Calculated properties

Kurrol's salt (NaPO3) (P21/c) by r2SCAN meta-GGA => potential vs. Na metal for removing the least tightly bound Na atom 6.04 V, decrease in cell volume on removing the least strongly bound Na atom -2.4 Å^3, binding energy E_b of the least strongly bound sodium atom 6.04 eV, net magnetic moment of the cell with one Na atom removed relative to the pristine cell 1 Bohr magnetons, voltage for removal of the first Na atom 6.04 V
LiB₃N (#164) by r²SCANh => atomic volume 7.8 Å³/atom
GaTi₂GeTe₂ (#115) by r2SCAN meta-GGA => density 7.02 g/cm³, signed distance to the hull of all other phases (positive above) 85 meV/atom, cohesive energy 4.03 eV/atom, DOS(E_F) 0.27 per eV per atom
Ge₂TeI₂ (#166) by rev-vdW-DF2 => density 5.44 g/cm³, signed distance to the hull of all other phases (positive above) 19 meV/atom
Cs₈Li₅Cu₃Te₈ (#115) by HSE06+D3 => net magnetization 0.00 μB per atom
KPd₅Ge₃ (#63) by r2SCAN meta-GGA => atomic volume 18.6 Å³/atom
Ti₅C₄Bi (#194) by r2SCAN meta-GGA (remark: with spin-orbit coupling) => signed distance to the hull of all other phases (positive above) 73 meV/atom
Ni7Ti9O24 (R3) by r2SCAN meta-GGA => modulus of elasticity in shear 73 GPa, Young's modulus E 193 GPa
SrIrO₃ (#182) by r2SCAN meta-GGA => modulus of elasticity in shear 40 GPa, Young's modulus E 105 GPa
orthorhombic nickel germanide (#62), (011) surface plane, slab: large by r2SCAN meta-GGA => r2SCAN E_ad(H₂O) -0.29 eV, r2SCAN E_ad(NH₃) -0.62 eV, E_ads(H₂O) − E_ads(NH₃) (r2SCAN) 0.33 eV
IrPd₈Au₃Sn₁₂ (#10), (001) surface plane by r2SCAN meta-GGA => E_surf 0.92 J m-2
Hf3Al3N (Fd-3m) by r2SCAN meta-GGA => ΔH_f -0.87 eV/atom
ordered K₁.₇₅Li₀.₂₅Pb₂O₃ (#1), (1̄11) surface plane by r2SCAN meta-GGA => E_surf 0.45 J m-2
Pa₃Ge (#221) by r2SCAN meta-GGA => modulus of elasticity in shear 59 GPa, Young's modulus E 152 GPa
dysprosium oxide (#62) by r2SCAN meta-GGA => density 9.75 g/cm³, signed distance to the hull of all other phases (positive above) 86 meV/atom; vs lab value: Dy2O3 (Ia-3): density = 8.1 g/cm³ (X-ray density)
cubic potassium hexafluoroantimonate by r2SCAN meta-GGA => calculated E_gap 6.31 eV